Calculated properties

crystal, symmetry, system, functional, result
Mo₃PN₄, "P4̄2c, No. 112", -, r²SCAN+rVV10, volumetric mass density 7.02 g/cm^3; energy relative to competing phases 413 meV/atom; atomization energy per atom 5.31 eV/atom; N(EF) 0.22 per eV per atom
Li2NiSi2, P-3m1, -, GGA-PBEsol, volumetric mass density 3.02 g/cm^3; energy relative to competing phases 63 meV/atom; N(EF) 0.17 per eV per atom
CuGaAl2O5, Pnma, -, r²SCAN, volumetric mass density 4.90 g/cm^3; energy relative to competing phases 54 meV/atom; atomization energy per atom 5.59 eV/atom
LiFeSe₂, "P1, No. 1", -, r²SCAN+rVV10, volumetric mass density 4.04 g/cm^3; energy relative to competing phases 28 meV/atom; atomization energy per atom 3.73 eV/atom
Hf₂GeO₅, "P2₁/c, No. 14", non-spin-polarized, r²SCAN+rVV10, volumetric mass density 8.53 g/cm^3; atomization energy per atom 7.15 eV/atom
Mn2Au3Si, P21/m, -, r²SCAN, volumetric mass density 12.29 g/cm^3; energy relative to competing phases 107 meV/atom; atomization energy per atom 3.74 eV/atom; N(EF) 0.27 per eV per atom
La3Rh2Pt, Cmcm, -, r²SCAN, volumetric mass density 9.35 g/cm^3; energy relative to competing phases 15 meV/atom; atomization energy per atom 5.68 eV/atom; N(EF) 0.42 per eV per atom
(O₂)₂Al₄(F₂)F₁₄, "P1̄, No. 2", -, r²SCAN+rVV10, volumetric mass density 2.94 g/cm^3; energy relative to competing phases 27 meV/atom; atomization energy per atom 4.31 eV/atom
La₂MnRuP₂O₂, "P4̄m2, No. 115", -, r²SCAN, volumetric mass density 6.30 g/cm^3; energy relative to competing phases 77 meV/atom; atomization energy per atom 5.90 eV/atom; N(EF) 0.24 per eV per atom
AuTaWTe₄I, "C2/m, No. 12", non-spin-polarized, r²SCAN+rVV10, volumetric mass density 8.82 g/cm^3; atomization energy per atom 4.17 eV/atom; N(EF) 0.275 per eV per atom
YSc₂O₄, "Pm, No. 6", -, r²SCAN, volumetric mass density 4.97 g/cm^3; energy relative to competing phases 64 meV/atom; atomization energy per atom 6.98 eV/atom; N(EF) 0.09 per eV per atom
ZnGaSe₂, "Pmn2₁, No. 31", -, r²SCAN+rVV10, volumetric mass density 5.17 g/cm^3; energy relative to competing phases 36 meV/atom; atomization energy per atom 3.25 eV/atom
Al₃C₂N, "P3m1, No. 156", -, r²SCAN, volumetric mass density 2.97 g/cm^3; energy relative to competing phases 94 meV/atom; atomization energy per atom 5.71 eV/atom; N(EF) 0.04 per eV per atom
SrAg₂SnO₄, "C2/m, No. 12", -, r²SCAN, volumetric mass density 6.09 g/cm^3; energy relative to competing phases 79 meV/atom; atomization energy per atom 4.30 eV/atom
Mn₃Te₄, "Fd3̄m, No. 227", -, r²SCAN, volumetric mass density 5.64 g/cm^3; energy relative to competing phases 48 meV/atom; atomization energy per atom 3.15 eV/atom; N(EF) 0.42 per eV per atom
Co₂Ni₄Si₃, "Pnma, No. 62", -, r²SCAN, volumetric mass density 7.65 g/cm^3; energy relative to competing phases 10 meV/atom; atomization energy per atom 5.12 eV/atom; N(EF) 0.43 per eV per atom
Mn₃SiSe₅, "P2₁, No. 4", -, r²SCAN+rVV10, volumetric mass density 4.36 g/cm^3; energy relative to competing phases 33 meV/atom; atomization energy per atom 3.95 eV/atom
Ti₃BC, "Cmcm, No. 63", -, r²SCAN, volumetric mass density 4.59 g/cm^3; energy relative to competing phases 82 meV/atom; atomization energy per atom 6.30 eV/atom; N(EF) 0.65 per eV per atom
La5Al12, Immm, -, r²SCAN, volumetric mass density 4.11 g/cm^3; atomization energy per atom 4.19 eV/atom; N(EF) 0.451 per eV per atom
MgZr₂CN₂, "P3̄m1, No. 164", -, r²SCAN, volumetric mass density 5.67 g/cm^3; energy relative to competing phases 51 meV/atom; atomization energy per atom 6.41 eV/atom; N(EF) 0.05 per eV per atom
Cr₂RuS₅, "P6₃/mmc, No. 194", -, r²SCAN+rVV10, volumetric mass density 4.20 g/cm^3; energy relative to competing phases 215 meV/atom; atomization energy per atom 4.42 eV/atom; N(EF) 0.05 per eV per atom
Mn₆CrO₇, "P4₂/mmc, No. 131", -, r²SCAN+U, volumetric mass density 4.51 g/cm^3; energy relative to competing phases 54 meV/atom
Cu₃ScO₃, "P2/c, No. 13", -, r²SCAN, volumetric mass density 5.44 g/cm^3; energy relative to competing phases 67 meV/atom; atomization energy per atom 5.10 eV/atom
Lu2RuO6, P212121, -, r²SCAN, volumetric mass density 8.25 g/cm^3; energy relative to competing phases 33 meV/atom; atomization energy per atom 6.11 eV/atom